Computed values

Crystal, Symmetry, System, Functional, Remark, Result
NiCr2, "Fd-3m, no. 227", -, r2SCAN, -, lowest optical phonon frequency at Γ (imaginary shown as negative) 144.7 1/cm
CsCl-type InRh, -, (110) in-plane biaxial strain of -0.8%, PBEsol, without LO-TO splitting, highest optical phonon frequency at Γ 191 1/cm
Cr3MnAl2, P4mm, -, MACE-MPA-0 (machine-learned potential), -, E_f -0.19 eV atom⁻¹
Hf2SSe2Te, "P3m1, no. 156", +1.5% uniaxial deformation along [11-20], rev-vdW-DF2, -, volume 25.9 Å³ per atom
AlB2-type VB2, P6/mmm, +1.5% shear strain between [0001] and [1-100], PET-MAD-S 1.6 (machine-learned potential), -, strain energy E_s 1.098 meV/atom; shear component of the stress tensor 3.138 GPa
In2Te, R-3m, at 6 GPa, SCAN+rVV10, -, theoretical VBM–CBM gap 0.00 eV
V2ZrTiN4, Cmmm, -, vdW-DF-C09, not the ground state; doubtful, DOS within ~0.2 eV of E_F 0.682 states/eV per atom
InRhZr4, "P4/mmm, no. 123", -, MACE-MPA-0 (machine-learned potential), -, volume 21.0 Å³ per atom
ecandrewsite (zinc metatitanate), -, -, r2SCAN, -, volume 10.3 Å³ per atom
MoBiN3, "Cmcm, no. 63", cell parameters taken from YMoN3, HSE06, without LO-TO splitting, highest optical phonon frequency at Γ 950 1/cm
MgPb3SeTe3, "Amm2, no. 38", -, r2SCAN+SOC, doubtful: the gap is so narrow that the bands may be crossed or inverted, theoretical VBM–CBM gap 0.10 eV
Pb2CaMoO6, C2/m, -, HISS, -, lowest optical phonon frequency at Γ (imaginary shown as negative) -55.64 1/cm